First-principles data

Formula & Symmetry & Case & Theory & Remark & Result \\
\hline
dysprosium disilicate (Dy$_2$Si$_2$O$_7$) & C2/m, #12 & - & hybrid DFT (HSE06) & - & harmonic mean of the directional hole effective masses 1.899 mₑ; maximum local spin moment 4.931 Bohr magnetons \\
tetragonal platinum(II) sulfide & - & (001)-plane biaxial strain: +1.5%, cell clamped out of plane & DFT (LDA) & doubtful: the gap is so narrow that the bands may be inverted & electron band mass 1.00 mₑ \\
Bi$_2$SnGaAl & P4$_2$/mmc, #131 & - & DFT (r2SCAN) & - & near-Fermi-level density of states (DOS, window half-width ≈ 0.4 eV) 0.471 states/eV per atom \\
Sn$_4$GeSiC$_2$ & Pm, #6 & - & hybrid DFT (HSE06) & - & near-Fermi-level density of states (DOS, window half-width ≈ 0.2 eV) 0.142 states/eV per atom \\
Gd2Co2B3C & P1 & at 6 GPa & hybrid DFT (HSE06) & - & magnetic moment 2.06 μB/atom \\
C$_{10}$H$_7$Sb$_3$ & P$\bar{1}$, #2 & pressurized to 1.5 GPa & rVV10 & - & volume 13.5 Å^3/atom \\
Ag$_3$GeF$_7$ & R3m, #160 & - & DFT (LDA) & - & electron band mass 0.44 mₑ \\
PtSbSe & Pmn2$_1$, #31 & - & PET-OMAD-S (machine-learned potential) & without LO-TO splitting & ω$_{max}$(Γ) 201 cm⁻¹ \\
Si$_4$CSn$_3$ & Pmm2, #25 & - & DFT (r2SCAN) & - & calculated energy band gap 0.00 eV \\
WV$_2$O$_8$ & Cmm2, #35 & - & MACE-MPA-0 (machine-learned potential) & - & volume 13.4 Å^3/atom \\
V10NbW & P2/m & - & HSEsol & - & calculated energy band gap 0.00 eV \\
SnTa$_4$C$_2$Se & P$\bar{6}$m2, #187 & uniaxial strain ∥ [1$\bar{1}$00]: -1.5% & DFT (r2SCAN) & - & lattice parameter a 3.305 Å; c-axis lattice parameter 12.75 Å; D$_{calc}$ 12.92 g cm⁻³; avg. NN distance r$_{NN}$ 2.353 Å; smallest first-neighbour distance of carbon 2.187 Å; largest C–ligand distance in the first coordination shell 2.205 Å \\